perovskite EuCrO3; DFT-PBEsol (remark: not the ground state); volume 11 Å³/atom
Ca3AlO (Pm-3m); GAM; bulk modulus 57 GPa
tantalum pentoxide (Ta2O5) (Cmmm), Na atom occupying a Ta lattice site, substituted fraction x = 1/8; SCAN+rVV10 (remark: doubtful: it includes the strain energy of another functional's geometry); substitution energy 12.0 eV
Nb3CN2 (R32), neutral Nb vacancy (site 1 of 2), supercell of 48 atoms; DFT-PBEsol; density of states within about 0.4 eV of the Fermi level 0.369 states/eV per atom
Hg4ZnS5 (I-4m2), (100) surface, 8.1 Å film; hybrid DFT (HSE06); computed band gap 1.8 eV
GaSnTe (C2/m); r2SCAN+D3(BJ); bulk modulus 27 GPa
AlInO3 (C2/m); MACE-MPA-0 (machine-learned potential); shear modulus (Hill average) 64.91 GPa; Young's modulus (Hill average) 168.9 GPa; highest zone-centre vibration of the computed cell 752.0 cm⁻¹; Poisson's ratio (Hill average) 0.301; longitudinal speed of sound in a polycrystal 6.639 km/s; transverse speed of sound in a polycrystal 3.542 km/s
Ga6P5Sb (P3m1), neutral Ga antisite on the P site (site 1 of 5), supercell size: 48 atoms, reference: pure elements; BEEF-vdW (remark: doubtful: it includes the strain energy of another functional's geometry); defect formation energy 1.4 eV